DFT results

| compound | space group | system | functional | remark | result |
|---|---|---|---|---|---|
| silicon (Si) | Fd-3m, #227 | Si-site Al impurity at the Frank partial bounding an extrinsic stacking fault, Burgers vector 1/3⟨111⟩, line along ⟨110⟩, fault plane (111), core structure: 5/7 ring, with every atom fourfold, one defect per 15.4 Å of line | HSE06 on r2SCAN geometries | not checked against measurements | stable q (core site, E_F − E_V = E_g/2) -1 e; stable q (bulk site, E_F − E_V = E_g/2) -1 e; (+1/0) transition level above the bulk valence band maximum for the defect at the dislocation core 0.40 eV; (0/-1) transition level above the bulk valence band maximum for the defect at the dislocation core 0.46 eV |
| GaN(0001) with three NH2 and one NH3 per four outermost Ga atoms, one on each | - | surface N atom (bonded to 3 H and Ga; donating 3 H bonds to N; level with the surface's top heavy atom; one of 3 alike) | PBEsol ΔSCF on r2SCAN+rVV10 geometries | its lab check passed, but had no case like this; the slab has an unscreened polarization field | N 1s binding energy (referenced to the vacuum level, calibrated to one measured line) 403.66 eV |
| molybdenum (Mo) | Im-3m, #229 | I_Mo center | RPBE + defect scattering theory | - | specific residual resistivity (dilute limit) 7.59 μΩ cm per at.% |
| rutile cell of 16 TiO2 formula units with substitution of 1 Be for Ti and 2 F for O | - | most stable of the configurations tested, unstressed P1 structure, axes as in ideal rutile with a ≤ b | r2SCAN+rVV10 | this method missed its lab check; the rutile cell is partly reconstructed; the rutile cell can't hold a distortion that may lower it; undoped rutile TiO2 comes out much too soft | soft-mode frequency along the a axis 78 cm⁻¹; ω_soft (E ∥ b) 91 cm⁻¹; frequency of the c-polarised soft phonon 90 cm⁻¹; fraction of the a-axis ionic permittivity due to the soft mode 0.26; fraction of the b-axis ionic permittivity due to the soft mode 0.22; fraction of the c-axis ionic permittivity due to the soft mode 0.12 |
| polar orthorhombic (Pca21) HfO2 with Be on 3.12% of the cation sites and compensating vacancies on 1.56% of the O sites | - | stress-free, one quasi-random Hf31BeO63 cell, uniform polarization reversal with oxygen crossing the cation planes, through Pbcm | r2SCAN+rVV10 | not checked against measurements | ferroelectric switching energy barrier 168.8 meV per formula unit; energy offset of the reversed-polarization state from the starting state, without dopant migration 14.1 meV per formula unit; half the switched polarization along c 70.3 μC/cm2 |
| Pt2Ga | Pmma, #51 | r2SCAN-optimized geometry with lattice parameters b < c < a | LAK + Boltzmann transport with a constant mean free path | the same calculation in r2SCAN missed its lab check | Hall carrier density at 295 K from the absolute value of the average Hall coefficient 0.623 ×10²² cm⁻³; Hall mobility at 295 K normalized to a 1 nm mean free path 1.84 cm² V⁻¹ s⁻¹ |
| reaction Ru(C2H5)Cp(CO)2(g) + 7 NH3(g) → Ru(s) + 7 HCN(g) + 2 CO(g) + 12 H2(g) | - | - | ωB97M-V with measured sublimation enthalpies | this method missed its lab check | ΔH_r at 298 K 13.39 eV |
| the reaction CH3CHCH2* → CH3CHCH* + H* on Si-terminated CoSi2(111) | - | - | rev-vdW-DF2 | not checked against measurements | reaction energy at infinite separation of the adsorbed species -0.34 eV |
| amorphous InGaZnO4 (cooled at 270 K/ps) | - | In atom (bonded to 6 O; 2.97 Å from the defect) at interstitial H (charge +1; as a hydroxyl; nearest metals Ga at 2.6 Å, Zn at 2.7 Å, In at 2.7 Å, In at 3.0 Å and In at 3.0 Å) | LAK on r2SCAN geometries | such values missed their lab check, which had only other elements; a learned potential made the glass; includes a lasting rearrangement of the glass | ¹¹⁵In quadrupolar coupling constant C_Q 133 MHz |
| H + PtCl2(CO)2 → HCl + PtCl(CO)2 (abstraction, gas phase) | - | - | ωB97X-D3(BJ) | - | activation entropy ΔS‡ at 298 K and 1 bar for the doublet pathway from isolated reactants -83.3 J/(mol K); zero-point energy correction to the activation enthalpy from separated reactants (doublet pathway) 11.1 kJ mol⁻¹ |
| am-SiO2 with a surface OH concentration of 4.1 per nm² | - | C atom (in a molecule with no bond to the surface; bonded to O and W; one of 6 alike) of intact adsorbed W(CO)6, 0.69 nm⁻² coverage | r2SCAN ΔSCF on r2SCAN+rVV10 geometries | its lab check passed, but had no case like this; one small patch, and a learned potential made the glass; the surface is metastable, as it has a lower form | binding energy E_b of the carbon 1s level with respect to the vacuum level of the surface without adsorbates (calibrated to one measured line) 292.77 eV |
| isolated slab of 4 cation layers cleaved from bulk rutile TiO2 (P42/mnm) along the (110) plane | - | 2×1 cell, with 1 × (O replaced by 2 F) on each face per 38 Å² cell | r2SCAN+rVV10 | not checked against measurements | specific surface energy (mean of both faces, relative to the crystal and free HF and H2O at 0 K) 0.17 J m⁻²; reaction energy ΔE_r of the pristine film with HF, releasing H2O, per O replaced by 2 F (negative if favourable) -1.590 eV; magnitude of the vacuum-level step across the film 0.00 eV; ionization potential change ΔI compared with the bare slab (bulk valence band top to vacuum level, both faces averaged) 0.61 eV |